Computed values

DFT-HSE06 run on LiO2 (space group P21/c), neutral O vacancy (3-fold site), 24-atom cell (remark: doubtful: a missing or small moment may come from starting with too little spin, or none) finished: calculated widest gap near the Fermi level = 3.357 eV, calculated gap between filled and empty levels = 1.969 eV
DFT-HSE06 run on Ge1 Li2 Mg1 S4 (space group I-4, no. 82), substitutional Al impurity at the Ge site (Al_Ge), 1-in-5 replacement finished: calculated widest gap near the Fermi level = 3.782 eV, calculated gap between filled and empty levels = 0.000 eV, net spin moment of the cell = 1 μB, largest spin moment on one atom = 0.133 μB
vdW-DF2 run on Ga1 In5 S3 Se3 (space group P1, no. 1) finished: calculated widest gap near the Fermi level = 0.543 eV, calculated gap between filled and empty levels = 0.543 eV
DFT-PBEsol run on Cs2TlCl5 (space group I4mm) (remark: doubtful) finished: calculated widest gap near the Fermi level = 2.250 eV
DFT-r2SCAN run on ZrS3 (zirconium trisulfide), sheet finished: calculated widest gap near the Fermi level = 1.549 eV, calculated gap between filled and empty levels = 1.549 eV
HISS run on CaCo2P2 (space group P3221), Rh substituting for Co (site 2 of 2), 1 in 12 (remark: doubtful: the k-points may have missed a band edge, or a crossing of bands) finished: calculated widest gap near the Fermi level = 0.832 eV, calculated gap between filled and empty levels = 0.832 eV
HSE12 run on ordered MgBr0.5I1.5 (space group Pm, no. 6), neutral O interstitial defect (O_i), cell size N_atoms = 24 finished: calculated widest gap near the Fermi level = 3.354 eV, calculated gap between filled and empty levels = 3.354 eV
PBE0 run on Al1 As4 B1 Ga2 (space group Cm, no. 8), neutral Al on the B site (Al_B), cell size N_atoms = 48 finished: calculated widest gap near the Fermi level = 2.199 eV, calculated gap between filled and empty levels = 2.199 eV
DFT (LDA) run on SnO2 (tin dioxide), substitutional In impurity at the Sn site (In_Sn) in a sheet, 1-in-12 replacement finished: calculated widest gap near the Fermi level = 2.643 eV, calculated gap between filled and empty levels = 0.000 eV
DFT-PBEsol run on 4H-zinc sulfide (space group P63mc, no. 186), substitutional Cr impurity at the Zn site (Cr_Zn) (site 1 of 2), 1-in-16 replacement finished: calculated widest gap near the Fermi level = 0.651 eV, calculated gap between filled and empty levels = 0.000 eV; vs experimental value: undoped ZnS (4H, P63mc): band gap 3.85 eV
DFT-HSE06 run on Cu2 O2 Sc1 Se2 Y1 (space group P4mm, no. 99) finished: calculated widest gap near the Fermi level = 2.188 eV, calculated gap between filled and empty levels = 2.188 eV
TASK run on Cr1 In2 O6 Sc1 (space group R3, no. 146), substitutional Sn impurity at the Cr site (Sn_Cr), 1-in-4 replacement finished: calculated widest gap near the Fermi level = 1.830 eV, calculated gap between filled and empty levels = 0.000 eV